DFT results

formula & functional & result \\
\hline
double perovskite MnNiEu₂O₆ & r2SCAN+U & net spin moment 1.70 Bohr magnetons per atom \\
NASICON-type MnTi₄P₆O₂₄ & r2SCAN+U shifted to the HSE06 gap & direct-transition absorption onset at α = 1 × 10⁴ cm⁻¹ 4.28 eV; calculated offset of the absorption onset above the band gap 0.17 eV; direct-transition absorption onset at α = 10 × 10⁴ cm⁻¹ 4.52 eV; α at 589 nm (direct transitions only) 0.00 per μm; ideal solar cell efficiency for a 0.5 μm thick absorber with direct absorption only 0.0 % \\